Simulation summary

Compound	Symmetry	Functional	Result
KPdAlCl6	P21/m	r2SCAN	D_calc 2.17 g/cm³; energy above the lowest-energy combination of other phases 39 meV/atom; atomisation energy per atom 3.36 eV atom⁻¹
Er2SnSb2	P4/nmm, #129	r2SCAN	D_calc 8.34 g/cm³; energy above the lowest-energy combination of other phases 127 meV/atom; density of states at the Fermi level 0.31 per eV per atom
Rb2Tl5Mn2F11	Amm2, #38	r2SCAN	D_calc 6.59 g/cm³; energy above the lowest-energy combination of other phases 55 meV/atom; atomisation energy per atom 3.79 eV atom⁻¹
CeCuNTe	P4/nmm, #129	r2SCAN	D_calc 7.41 g/cm³; energy above the lowest-energy combination of other phases -4 meV/atom; atomisation energy per atom 4.88 eV atom⁻¹